DFT results

We ran r2SCAN on Tl2Rh3S2 in R-3m, no. 166 (DFT-r2SCAN optimised crystal structure) and found that its mean Fermi velocity is 3.41 ×10⁵ m/s.

We ran r²SCAN + SOC + Boltzmann transport with a constant mean free path on Pd3Lu in Pm-3m, no. 221 (DFT-r2SCAN optimised crystal structure) (remark: not checked against measurements) and found that its transverse orbital magnetoresistance Δρ/ρ (averaged over three axes, with field times mean free path at 100 T nm) is 0.65 %, its transverse orbital magnetoresistance Δρ/ρ (averaged over three axes, with field times mean free path at 1000 T nm) is 24 %, its longitudinal orbital magnetoresistance Δρ/ρ (averaged over three axes, with field times mean free path at 100 T nm) is 0.24 % and its longitudinal orbital magnetoresistance Δρ/ρ (averaged over three axes, with field times mean free path at 1000 T nm) is 9.9 %.

When interstitial Fe in zinc-blende SiGe in F-43m (an ordered alloy, charge 0, spin 1, about Td symmetry, nucleus: Si with 4 Ge at 2.39 to 2.40 Å, 4.61 Å from the atom with the most spin, mean of 12 alike) is calculated with HSE06 (remark: the isotropic part lacks core polarization), the principal ²⁹Si hyperfine value (smallest in size) is -2.11 MHz, the principal ²⁹Si hyperfine value (middle in size) is -2.25 MHz and the principal ²⁹Si hyperfine value (largest in size) is -3.37 MHz.

When the reaction HfCl4 → HfCl3* + Cl* at a full inhibitor layer of (dimethylamino)trimethylsilane (bound by SiMe3(NMe2) + H* → SiC3H9* + C2H7N; 3.4 per nm²) on a-InGaZnO4 with an OH site density of 6.9 sites/nm² (10 Pa gas pressure, 1.16 nm² cell) is calculated with transition-state theory on optB88-vdW//r²SCAN+rVV10 (remark: not checked against measurements; from a constrained structure, not a true saddle; one patch of a glass that a learned potential made; the product can fall back, so it assumes a further step that takes 1 s; the slab has a lower form; with estimated vibrations), the log10 of the net rate per site in s⁻¹, ignoring competing reactions (150 °C) is -22.4, the log10 of the net rate per site in s⁻¹, ignoring competing reactions (250 °C) is -20.8 and the log10 of the net rate per site in s⁻¹, ignoring competing reactions (350 °C) is -19.7.

When an Bi atom inserted into amorphous SiO2 (Fermi energy at midgap) is calculated with r2SCAN (remark: not checked against measurements; a learned potential made the glass), the most stable charge state is 0.00 e.

When the S_O defect in quartz (silicon(IV) oxide) in P3221, no. 154 (spin magnetic moments of 1 and 0 μB in charge states +1 and 0, respectively) is calculated with DD-r²SCAN, the mass-weighted displacement ΔQ between the charge states (+1/0) is 1.77 amu^½ Å and the largest displacement of an atom between the charge states (+1/0) is 0.12 Å.

We ran HSE06 ΔSCF on a Si atom (bonded to 1 O at 1.59 Å and 3 N at 1.67 to 1.93 Å; 0.0 Å from the defect's centre; 1.9 Å into the amorphous Si3N4 from the interface) at a Si dangling bond (backed by two N and one O) (charge +1; 1.9 Å into the amorphous Si3N4 from the interface) in a stack of SiO2/Si3N4 stack (remark: atoms' shifts narrowly missed their lab check; one small model of the interface; the frozen core made Si's shifts 12% too large in test molecules) and found that its core-level Si 2p binding-energy shift (relative to the same atom without the defect) is 1.49 eV.

We ran r²SCAN+rVV10 on polar orthorhombic (Pca21) HfO2 with Ti on 6.25% of the cation sites ((111) film, +1% biaxial strain, Hf30Ti2O64 SQS cell, single domain, axis 1 = long axis, axis 3 ∥ P (fluorite reference)) and found that its clamped-ion piezoelectric constant e33 is 0.63 C/m², its internal-strain part of the piezoelectric constant e33 is -2.46 C/m² and its clamped-ion elastic constant C33 is 448 GPa.

We ran harmonic transition-state theory on rev-vdW-DF2 on SiF2* dissociation to SiF* + F* on Si-terminated IrSi(011) (cell axes ordered b < a < c) (remark: this method missed its lab check on barriers) and found that its log10 of the forward rate constant in s⁻¹ (200 °C) is 7.9, its log10 of the forward rate constant in s⁻¹ (300 °C) is 8.7, its log10 of the forward rate constant in s⁻¹ (400 °C) is 9.3, its log10 of the backward rate constant in s⁻¹ (300 °C, per site at unit coverages) is 9.7 and its log10 of the reaction probability per collision from the gas (300 °C) is 0.0.

When the etch step CH2F2(g) → CH2F (on 1 N) + F (on 1 Si) (CH2F2 breaking its C-F bond) on unpassivated β-Si3N4 (0001) surface (simulation box with 1.50 nm² in-plane area) is calculated with HSE06-D3(BJ)//r²SCAN+rVV10 (remark: the surface is metastable, as it has a lower form), the computed gap of the thin slab with its surface states (before the step) is 3.77 eV, the highest occupied level of the slab (before the step, relative to vacuum) is -6.76 eV, the lowest unoccupied level of the slab (before the step, relative to vacuum) is -2.99 eV, the computed gap of the thin slab with its surface states (at the transition state) is 1.39 eV and the computed gap of the thin slab with its surface states (with the products adsorbed) is 2.68 eV.

We ran HSE06 on an O vacancy holding one H in amorphous Ga-Zn oxide (Ga:Zn = 2:1) (mean over 4 sites with 2 Ga + 2 Zn around the site) (remark: a learned potential made the glass; not checked against measurements; leaves out levels buried in the valence band; some of its traps are shallow in r2SCAN, and may ionise in a larger cell) and found that its filled Kohn-Sham defect level relative to the conduction band minimum (charge -1) is -1.46 eV.

When HfO2:Y,Nb (6.25 and 6.25 cat%, respectively) in the monoclinic P21/c phase (zero pressure, one Hf28Y2Nb2O64 SQS) is calculated with r²SCAN+rVV10, the mean Born effective charge of Y is 3.96 e, the mean Born effective charge of Hf is 5.16 e, the mean Born effective charge of Nb is 6.18 e and the mean Born effective charge of O is -2.58 e.

When H⁺ fragment ion production via e⁻ + GaH3(CO) → GaH2(CO) + H⁺ + 2e⁻ in the gas phase is calculated with B2GP-PLYP-D3(BJ)//ωB97X-D3(BJ) (remark: not checked against measurements), the thermochemical threshold energy at 0 K is 16.73 eV.

When an MFM capacitor at 0 V (ferroelectric: tetragonal P4mm PbTiO3 (001), both electrodes: Pt (001)) (21 cation planes thick, ending in PbO, fcc Pt strained to fit the film, abrupt single-domain model) is calculated with r²SCAN+rVV10 (remark: the same calculation in HSE06 missed its lab check), the electron barrier (interface that the polarization points away from) is 1.26 eV, the electron barrier (interface that the polarization points toward) is 0.92 eV, the hole barrier (interface that the polarization points away from) is 0.77 eV and the hole barrier (interface that the polarization points toward) is 1.11 eV.

When the S_Si-H_i complex in elemental silicon (q = +1, C3v) is calculated with r2SCAN, the bond length H-Si (at the defect, 64-site cell, one k-point) is 1.516 Å, the mean distance from S to 3 Si neighbours (for the defect's S, 64-site cell, one k-point) is 2.329 Å and the net spin moment is 0 μB.

When HBr on fluorinated anatase-phase TiO2(101) with terminal and bridging F densities of 5.2 and 5.2 nm⁻² (adsorbed as the whole molecule, 0.86 per square nanometre) is calculated with HSE06-D3//r²SCAN+rVV10 (remark: not checked against measurements), the adsorption energy (negative if bound) is -0.26 eV.

When a superlattice built from repeated rutile TiO2/SiO2 (001) bilayers (7/1 cation-plane stacking, stress-free, C2/m symmetry, parent rutile axes (a ≤ b)) is calculated with LDA (remark: the same calculation in r2SCAN+rVV10 missed its lab check; undoped rutile TiO2 comes out much too soft), the soft-mode frequency along a is 90 cm-1, the soft-mode frequency along b is 90 cm-1, the soft-mode frequency along c is 124 cm-1, the soft-mode share of the ionic permittivity along a is 0.13, the soft-mode share of the ionic permittivity along b is 0.13 and the soft-mode share of the ionic permittivity along c is 0.50.

We ran PBEsol on HSE06 geometries on the model's 18 Ge atoms bonded to three Si and one Ge in the Si0.75Ge0.25 in a stack of SiO2 on Si0.75Ge0.25(001) strained to Si (remark: atoms' shifts narrowly missed their lab check; one small model of the interface; the alloy is an ordered stand-in) and found that its mean initial-state Ge 2p binding-energy shift (relative to the mean line inside the Si0.75Ge0.25) is -0.01 eV, its lowest initial-state Ge 2p binding-energy shift (relative to the mean line inside the Si0.75Ge0.25) is -0.13 eV and its highest initial-state Ge 2p binding-energy shift (relative to the mean line inside the Si0.75Ge0.25) is 0.04 eV.

When the reaction MoCl5 → MoCl4* + Cl* at a full inhibitor layer of butylamine (bound by BuNH2 → C4H10N* + ½ H2; 5.6 per nm²) on bare TiN(100) surface (1.78 nm² of surface per supercell) is calculated with r²SCAN+rVV10 (remark: not checked against measurements; from a constrained structure, not a true saddle), the transition-state energy (relative to the separated reactants) is -1.52 eV and the shift of the transition-state energy by the inhibitor (inhibited less uninhibited surface, each at its best site) is 4.11 eV.

When the gas-phase dissociative ionization e⁻ + GaCl(NEtMe) → Ga(NEtMe)⁺ + Cl + 2 e⁻ is calculated with CCSD(T)//ωB97X-D3(BJ) (remark: not checked against measurements), the thermochemical threshold energy at 0 K is 9.88 eV.

We ran B3LYP-D4/C-PCM on Si-Si scission by HF(aq) (Si model cluster: Si(SiH3)2(OH)-SiH3) (no further explicit waters, etchant at 1 mol/L, direct path with no adduct) (remark: this method missed its lab check) and found that its Gibbs energy rise at 25 °C (between the two points that set ωB97M-V's barrier) is 161.2 kJ/mol.

We ran rev-vdW-DF2 on a single Co adatom on bare InP(110) (including any reaction with the surface) (remark: the same calculation in r2SCAN+rVV10 missed its lab check; an atom lies within the surface; it reacts with the surface, and a lower structure may well be missing) and found that its binding energy against the free atom (positive if bound) is 3.30 eV.

When an O atom (bonded to 2 In and 2 Ga; to 2 In and 1 Ga without the defect; 3.19 Å from the defect) at an O vacancy (charge 0; the missing O was bonded to 2 In and 1 Ga; nearest metals Ga at 1.6 Å, In at 2.0 Å, In at 2.6 Å, In at 2.9 Å and In at 3.7 Å) in amorphous In-Ga oxide (In:Ga = 3:1) is calculated with r2SCAN (remark: such values missed their lab check; a learned potential made the glass), the quadrupole coupling C_Q of ¹⁷O is 2.87 MHz and the field-gradient asymmetry η is 0.30.

We ran B2GP-PLYP-D3(BJ)//ωB97X-D3(BJ) on the gas-phase EI fragmentation ReF2 + e⁻ → [ReF]⁺ + F + 2e⁻ (remark: not checked against measurements) and found that its thermochemical threshold energy at 0 K is 13.57 eV.